First-principles data

Ti2NbBi (space group P4/mmm) was studied in DFT (r2SCAN), where its ρ equals 8.71 g cm⁻³, its formation energy with respect to competing phases equals 21 meV atom⁻¹, its cohesive energy per atom equals 4.67 eV per atom and its electronic DOS g(EF) equals 0.74 per eV per atom.

Within DFT (r2SCAN), the manganese vanadium germanide Mn2VGe (space group Fm-3m) is found to have a ρ of 6.95 g cm⁻³, a formation energy with respect to competing phases of 1 meV atom⁻¹, a cohesive energy per atom of 3.99 eV per atom and an electronic DOS g(EF) of 0.24 per eV per atom.

Within DFT (r2SCAN), the bismuth indium oxide Bi3In5O12 (space group Ia-3d) is found to have a ρ of 7.97 g cm⁻³, a formation energy with respect to competing phases of 118 meV atom⁻¹ and a cohesive energy per atom of 4.17 eV per atom.

Within r²SCAN+U, CaMg4O2(AsO4)2 (space group P-1) (no spin) is found to have a ρ of 3.38 g cm⁻³.

intermetallic SrHgPb (space group P63mc) was studied in r²SCAN+rVV10, where its ρ equals 9.22 g cm⁻³, its formation energy with respect to competing phases equals -40 meV atom⁻¹, its cohesive energy per atom equals 2.53 eV per atom and its electronic DOS g(EF) equals 0.11 per eV per atom.

Within r²SCAN+rVV10, Mg2GeSiN4 (space group Pmn21) is found to have a ρ of 3.85 g cm⁻³, a formation energy with respect to competing phases of 54 meV atom⁻¹ and a cohesive energy per atom of 5.01 eV per atom.

Na2MgGeO4 (space group Pc) was studied in DFT (r2SCAN), where its ρ equals 3.22 g cm⁻³, its formation energy with respect to competing phases equals -6 meV atom⁻¹ and its cohesive energy per atom equals 4.60 eV per atom.

SrAlTaO5 (space group C2/c) was studied in DFT (r2SCAN), where its ρ equals 5.87 g cm⁻³ and its cohesive energy per atom equals 6.76 eV per atom.

the actinium germanide AcGe2 (space group I41/amd) was studied in DFT (r2SCAN), where its ρ equals 7.87 g cm⁻³, its formation energy with respect to competing phases equals -16 meV atom⁻¹, its cohesive energy per atom equals 4.47 eV per atom and its electronic DOS g(EF) equals 0.38 per eV per atom.

In experiments on PbCuAsS3 (Pmn21), the density is 5.38 g/cm³ (seligmannite, directly measured). Within DFT (r2SCAN), seligmannite PbCuAsS3 is found to have a ρ of 5.28 g cm⁻³, a formation energy with respect to competing phases of 7 meV atom⁻¹ and a cohesive energy per atom of 3.48 eV per atom.

the titanium tin oxide TiSn3O8 (space group Immm) was studied in DFT (r2SCAN), where its ρ equals 6.30 g cm⁻³, its formation energy with respect to competing phases equals 28 meV atom⁻¹ and its cohesive energy per atom equals 5.31 eV per atom.

Within DFT (r2SCAN), Co2VSn (space group Fm-3m) is found to have a ρ of 8.95 g cm⁻³, a formation energy with respect to competing phases of -2 meV atom⁻¹, a cohesive energy per atom of 4.43 eV per atom and an electronic DOS g(EF) of 0.91 per eV per atom.

Within r²SCAN+U, the iron indium titanium oxide FeIn3Ti2O10 (space group P21) is found to have a ρ of 5.96 g cm⁻³ and a formation energy with respect to competing phases of 11 meV atom⁻¹.

In experiments on Tl2Sn2S5 (C2/c), the density is 5.73 g/cm³ (monoclinic, calculated from lattice parameters, X-ray). the thallium tin sulfide Tl2Sn2S5 (space group C2/c) was studied in r²SCAN+rVV10, where its ρ equals 5.73 g cm⁻³, its formation energy with respect to competing phases equals 10 meV atom⁻¹ and its cohesive energy per atom equals 3.51 eV per atom.

ThTiO4 (space group I41/amd) was studied in DFT (r2SCAN), where its ρ equals 6.38 g cm⁻³, its formation energy with respect to competing phases equals 32 meV atom⁻¹ and its cohesive energy per atom equals 7.37 eV per atom.

V6PdGe (space group Pm-3) was studied in DFT (r2SCAN), where its ρ equals 7.32 g cm⁻³, its formation energy with respect to competing phases equals 27 meV atom⁻¹, its cohesive energy per atom equals 4.73 eV per atom and its electronic DOS g(EF) equals 1.14 per eV per atom.

GdMoO4Cl (space group C2/m) was studied in r²SCAN+U, where its ρ equals 4.70 g cm⁻³ and its formation energy with respect to competing phases equals -27 meV atom⁻¹.

Within r²SCAN+rVV10, the calcium tungsten oxide Ca2W3O8 (space group Cm) is found to have a ρ of 7.80 g cm⁻³, a formation energy with respect to competing phases of 118 meV atom⁻¹ and a cohesive energy per atom of 6.60 eV per atom.

the lanthanum aluminum carbide La3AlC (space group Pm-3m) was studied in r²SCAN+rVV10, where its ρ equals 5.39 g cm⁻³, its formation energy with respect to competing phases equals 40 meV atom⁻¹, its cohesive energy per atom equals 5.11 eV per atom and its electronic DOS g(EF) equals 0.62 per eV per atom.

Ag2SnTe2Se (space group Cmc21) was studied in r²SCAN+rVV10, where its ρ equals 5.97 g cm⁻³, its formation energy with respect to competing phases equals 58 meV atom⁻¹ and its cohesive energy per atom equals 3.07 eV per atom.

Within DFT (r2SCAN), Li4CoTeO6 (space group C2) is found to have a ρ of 4.65 g cm⁻³, a formation energy with respect to competing phases of 28 meV atom⁻¹ and a cohesive energy per atom of 4.32 eV per atom.

intermetallic Nb2Pd (space group I4/mmm) was studied in DFT (r2SCAN), where its ρ equals 9.39 g cm⁻³, its formation energy with respect to competing phases equals 234 meV atom⁻¹, its cohesive energy per atom equals 5.67 eV per atom and its electronic DOS g(EF) equals 1.358 per eV per atom.

ScPd5Te (space group P4/mmm) was studied in DFT (r2SCAN), where its ρ equals 9.58 g cm⁻³, its formation energy with respect to competing phases equals 17 meV atom⁻¹, its cohesive energy per atom equals 4.47 eV per atom and its electronic DOS g(EF) equals 0.47 per eV per atom.

CdZn3O4 (space group P-43m) was studied in r²SCAN+rVV10, where its ρ equals 6.10 g cm⁻³, its formation energy with respect to competing phases equals 61 meV atom⁻¹ and its cohesive energy per atom equals 3.74 eV per atom.